{"compound": "CoSn", "space_group": "P6_3/mmc", "method": "DFT-r2SCAN", "remark": "the magnetic order is undecided", "magnetic moment per atom [μB per atom]": 0.00}
{"compound": "Ca4MgNiSi2", "space_group": "I4/mcm", "method": "DFT-r2SCAN", "magnetic moment per atom [μB per atom]": 0.00}
{"compound": "BaCuFeF6", "space_group": "P-1", "method": "r2SCAN+U", "remark": "the magnetic order is undecided", "magnetic moment per atom [μB per atom]": 0.06}
{"compound": "Ba6Si", "space_group": "P21/c", "method": "DFT-r2SCAN", "magnetic moment per atom [μB per atom]": 0.08}